Computed values

According to r²SCAN, Ag₃Sb in Pmm2 (+1% uniaxial strain along [001]) has a distance from silver to the furthest atom in its first coordination sphere of 3.262 Å and a strain averaged over the two transverse directions of -0.426 %.

According to r²SCAN, AlAg in Pm (-1.5% biaxial strain in the (001) plane) has a distance from silver to the furthest atom in its first coordination sphere of 2.952 Å and an out-of-plane strain ε⊥ for the (001) orientation of 1.533 %.

At the GGA-PBEsol level, Sn₈AgAu in C222 (+0.75% biaxial strain in the (001) plane) shows a distance from silver to the furthest atom in its first coordination sphere of 2.903 Å and an out-of-plane strain ε⊥ for the (001) orientation of -0.892 %.

According to GGA-PBE, Sn₂Zn₃Ag₃ in Pmm2 (+3.38% shear strain between [010] and [001]) (remark: doubtful) has a distance from silver to the furthest atom in its first coordination sphere of 3.361 Å.

At the GGA-PBEsol level, Al₅Ag₂Ni in Pmm2 shows a distance from silver to the furthest atom in its first coordination sphere of 2.988 Å.

According to GGA-PBE, Sn₂CuAg₅ in Pmm2 (-3% biaxial strain in the (100) plane) has a distance from silver to the furthest atom in its first coordination sphere of 3.018 Å and an out-of-plane strain ε⊥ for the (100) orientation of 3.702 %.

According to GGA-PBE, AgNaK₄Cl₆ in Cmmm has a distance from silver to the furthest atom in its first coordination sphere of 2.724 Å.

At the r²SCAN level, Ag₃W₄ in Fmm2 (-4.5% uniaxial strain along [001]) shows a distance from silver to the furthest atom in its first coordination sphere of 3.244 Å and a strain averaged over the two transverse directions of 1.203 %.

At the GGA-PBEsol level, Ag2NiSn in Pmn21 (-1.6% biaxial strain in the (010) plane) shows a distance from silver to the furthest atom in its first coordination sphere of 2.977 Å and an out-of-plane strain ε⊥ for the (010) orientation of 2.524 %.

At the GGA-PBEsol level, Sn₂In₂Ag in Fmm2 (at 4 GPa) shows a distance from silver to the furthest atom in its first coordination sphere of 3.494 Å and a relative volume change of -5.913 %.

At the GGA-PBEsol level, Ag3Cu3Sn2 in Pmm2 (-2% biaxial strain in the (001) plane) shows a distance from silver to the furthest atom in its first coordination sphere of 3.101 Å and an out-of-plane strain ε⊥ for the (001) orientation of 3.211 %.

At the GGA-PBEsol level, AgCaO₂ in Cmme shows a distance from silver to the furthest atom in its first coordination sphere of 2.261 Å.